| compound | method | remark | result |
|---|---|---|---|
| Fm-3m Li2Te(111) on Fm-3m Na2Se(111) | r²SCAN+rVV10 | - | work per unit area to separate the interface into two free surfaces 0.633 J/m²; shortest film–substrate distance 2.54 Å; interface dipole barrier 0.716 eV |
| Co(0001) on Sr-ended SrZrO3(101) (orthorhombic perovskite structure) | r²SCAN+rVV10 | this method failed a lab check: a work of adhesion's change between two substrates | reversible work per unit area to separate the interface into two free surfaces 1.42 J/m²; interfacial work of adhesion (bounded above by 2γ of the metal) 1.42 J/m²; Young's contact angle 116 ° |
| cubic InAs(110)/orthorhombic RuSb2(010) stack | r²SCAN+rVV10 | - | work per unit area to separate the interface into two free surfaces 1.22 J/m²; shortest film–substrate distance 2.60 Å; interface dipole barrier -0.0925 eV |
| tetragonal BaO2(001)/tetragonal BaTiO3(210) stack | r²SCAN+rVV10 | - | work per unit area to separate the interface into two free surfaces 1.15 J/m²; shortest film–substrate distance 2.05 Å; interface dipole barrier -0.698 eV |
| hexagonal Ru(0001)/cubic NaF(100) stack | r²SCAN+rVV10 | this method failed a lab check: work of separation | work per unit area to separate the interface into two free surfaces 0.415 J/m² |
| rock-salt LiF(100)/hexagonal LaSeF(10-10) stack | r²SCAN+rVV10 | - | work per unit area to separate the interface into two free surfaces 0.282 J/m²; shortest film–substrate distance 1.92 Å; interface dipole barrier -0.729 eV |
| orthorhombic Sr3Sn2O7(100)/cubic ScF3(100) stack | r²SCAN+rVV10 | - | work per unit area to separate the interface into two free surfaces 1.76 J/m²; shortest film–substrate distance 2.08 Å; interface dipole barrier -3.96 eV |
| fcc Au(100)/cubic ZnGa2O4(110) stack, coincidence cell 4 | r²SCAN+rVV10 | this method failed a lab check: work of separation | work per unit area to separate the interface into two free surfaces 0.982 J/m² |
| ilmenite-type CaSnO3(0001)/trigonal SnS2(0001) stack | r²SCAN+rVV10 | - | work per unit area to separate the interface into two free surfaces 0.322 J/m²; shortest film–substrate distance 2.97 Å; interface dipole barrier -0.630 eV |
| ε-GaSe(0001)/rhombohedral Bi2Te2S(0001) stack | r²SCAN+rVV10 | - | work per unit area to separate the interface into two free surfaces 0.220 J/m²; shortest film–substrate distance 3.74 Å; interface dipole barrier -0.0201 eV |
| TiO2(112) (I41/amd)/cubic ZnSe(110) stack | r²SCAN+rVV10 | - | work per unit area to separate the interface into two free surfaces 0.274 J/m²; shortest film–substrate distance 1.90 Å; interface dipole barrier -0.172 eV |
| fluorite CaF2(111)/monoclinic LuNbO4(22-1) stack, coincidence cell 2 | r²SCAN+rVV10 | - | work per unit area to separate the interface into two free surfaces 1.25 J/m²; shortest film–substrate distance 2.13 Å; interface dipole barrier -1.11 eV |